Calculated properties

Compound, System, Functional, Separation of the hydrogen and oxygen atoms between which the reaction forms a bond [Å], MBO(H–O) for the bond formed during the reaction
reactant complex of the gas-phase protolysis Rh(acac)(cod) + H2O2 → Rh(OOH)(cod) + Hacac, "singlet; Hacac: acetylacetone (enol), acac: acetylacetonate, cod: 1,5-cyclooctadiene", ωB97X-D3(BJ), 1.77, 0.05